Calculated properties

Crystal & Space group & System & Theory & Remark & Result & observed \\
\hline
Sr4Nb2O9 & P63/m & - & HSE06 & - & calculated direct gap E$_{g}$^dir 5.64 eV; calculated band gap with SOC 5.53 eV; density 4.81 g cm⁻³; signed distance to the hull of all other phases (positive above) -21 meV atom⁻¹ & - \\
LiRhGeO4 & Imma & - & HSE06 & - & magnetic moment per atom 0.00 μB/atom & - \\
LuSnSbO$_{6}$ & P312, #149 & - & r2SCAN & - & magnetic moment per atom 0.00 μB/atom & - \\
Zr$_{2}$SiSb$_{3}$ & P-4m2, #115 & - & r2SCAN & - & photon-energy span of the hyperbolic band 0.00 eV; chroma C* 4; L* 80; CIELAB red–green component -3; b* 3; minimum plasma energy over polarizations 1.75 eV & - \\
Mg$_{2}$RuSi$_{2}$ & C2/m, #12 & - & r2SCAN & - & volume 16.8 Å3/atom & - \\
barium indate (Ba$_{2}$In$_{2}$O$_{5}$) & Ima2, #46 & - & perturbation theory (r2SCAN) & - & AMSET input high-frequency relative permittivity 4.2 & - \\
Zr$_{5}$CrSb$_{2}$ & I4/mcm, #140 & - & r2SCAN & - & volume 21.6 Å3/atom & - \\
Be$_{4}$Te$_{3}$Se & P-4m2, #115 & - & strained cells' stresses (r2SCAN+rVV10) & - & longitudinal elastic stiffness given to AMSET 126 GPa & - \\
BaThCd$_{4}$ & P6/mmm, #191 & - & r2SCAN & - & room-temperature resistivity 58.2 μΩ-cm & - \\
Tm10Pb4C3 & I4/mmm & - & r2SCAN & - & formation enthalpy -0.75 eV atom⁻¹ & - \\
Sc$_{4}$Zn$_{3}$In & R-3m, #166 & - & r2SCAN & - & modulus of rigidity 45 GPa; Young's modulus (Y) 113 GPa & - \\
Dy$_{3}$Se$_{2}$ & R-3m, #166 & - & r2SCAN+rVV10 & - & compression modulus 72 GPa & - \\
spinel zinc cobaltite & - & - & r2SCAN+U & - & volume 9.4 Å3/atom & - \\
LaCu2Sb2 & P4/nmm & (101) surface & r2SCAN+rVV10 & - & work function 3.23 eV & - \\
tetraindium tritelluride (In$_{4}$Te$_{3}$) & Pnnm, #58 & - & perturbation theory (r2SCAN) & - & AMSET input high-frequency relative permittivity 17.0 & - \\
KLiTe & P4/nmm, #129 & - & AMSET without the carriers' screening of phonons (r2SCAN's bands fitted to HSE06's, with spin-orbit coupling) & - & POP share of the total hole scattering rate at 600 K (pure crystal) 98 %; AMSET p-type PF_best/PF_worst at 600 K and the optimal doping for the best axis 5.2; (S²σ)_max for hole doping along the highest-PF axis (AMSET, T = 600 K) 3.2 μW/(cm K²); AMSET-predicted p-type electrical conductivity at a carrier density of 10¹⁹ cm⁻³ and T = 600 K 5 S/cm; hole mobility at p = 10¹⁹ cm⁻³ and 600 K (AMSET) 3 cm²/Vs & - \\
WMnB$_{2}$ & Amm2, #38 & - & r2SCAN & - & formation enthalpy -0.44 eV atom⁻¹ & - \\
monoclinic Nb$_{6}$C$_{5}$ & - & - & r2SCAN & - & room-temperature resistivity 34.5 μΩ-cm & - \\
wurtzite MgS & P63mc & - & r2SCAN+rVV10 & - & density 2.08 g cm⁻³; E$_{coh}$ 4.10 eV atom⁻¹ & MgS (Fm-3m): density = 2.68 g/cm³ (pycnometry), cohesive energy = 185 kcal/mol (six-coordinate structure) \\
Co$_{3}$Cr$_{4}$(PO$_{4}$)$_{6}$ & P-1, #2 & - & r2SCAN+rVV10 & - & formation enthalpy -2.29 eV atom⁻¹ & - \\
Zr2AlC MAX phase & P63/mmc & - & r2SCAN & - & density 5.29 g cm⁻³; signed distance to the hull of all other phases (positive above) 47 meV atom⁻¹; E$_{coh}$ 6.39 eV atom⁻¹; D(E$_{F}$) 0.29 per eV per atom & density = 5.3 g/cm³ (theoretical density from lattice parameters) \\
K$_{3}$OI & Pm-3m, #221 & - & r2SCAN & - & r²SCAN fraction of the positive part of CTE(300 K) compensated by modes with γ$_{i}$ < 0 0.00 % & - \\
PrZnSbO & P4/nmm, #129 & - & Boltzmann equation in r2SCAN+rVV10 & - & r2SCAN BTE coherent share of κ$_{lat}$ at room temperature 3.20 %; max/min LTC anisotropy at room temperature (DFT-r2SCAN + BTE) 2.21; lowest directional κ$_{L}$ at room temperature (r2SCAN, phonon BTE) 2.14 W/m-K; mean phonon Γ/ω at room temperature (r2SCAN BTE) 2.19 %; direction-averaged lattice thermal conductivity κ$_{L}$ at room temperature from dispersion-corrected r2SCAN 3.9 W/m-K & - \\
Γ-Fe$_{4}$Zn$_{9}$ & - & - & r2SCAN & - & max. atomic moment 2.94 Bohr magnetons; saturation magnetisation μ_0M_s 0.69 T; Fermi-level spin polarization magnitude 9 %; lowest energy among non-FM spin configurations, referenced to FM 7 meV per magnetic atom & - \\
Sr6CaSn(BO3)6 & R-3 & (11-20) surface & r2SCAN & - & E$_{vac}$ − E$_{VBM}$ 4.01 eV & - \\
Er5HgTl3 & P63/mcm & (30-34) surface & r2SCAN & - & work function 3.55 eV & - \\
Nd$_{2}$GeBr$_{2}$ & P-3m1, #164 & - & HSE06+D3 & 4f levels left out & calculated energy band gap 0.34 eV & - \\
CdZnSn2Sb4 & I-4 & - & Meep, on r2SCAN+rVV10 with the gap of HSE06 & - & extinction ratio of the wire-grid polariser at a wavelength of 193 nm 12.6 dB; wire-grid polarizer transmittance at 193 nm 30 % & - \\
Heusler ScCu$_{2}$Al & - & - & r2SCAN & - & formation enthalpy -0.43 eV atom⁻¹ & - \\
dicalcium uranate (Ca$_{2}$UO$_{5}$) & C2/c, #15 & - & DD-RSH-CAM with spin-orbit coupling & - & calculated energy band gap 5.77 eV & - \\
ruthenium tetraphosphide (RuP$_{4}$) & P2$_{1}$/c, #14 & - & HSE06 & - & calculated direct gap E$_{g}$^dir 1.63 eV & RuP4 (r, CdP4 type, P21/c): band gap = 0.38 eV (powder, 300 to 500 K, thermal gap, twice the resistivity activation energy, resistivity vs temperature) \\
Ag$_{2}$MgSiSe$_{3}$S & Cm, #8 & - & derived from AMSET without the carriers' screening of phonons (r2SCAN's bands fitted to HSE06's, with spin-orbit coupling), and from the phonons' Boltzmann equation (r2SCAN) & - & peak n-type ZT at 600 K with the lattice thermal conductivity scaled from 300 K 0.476 & - \\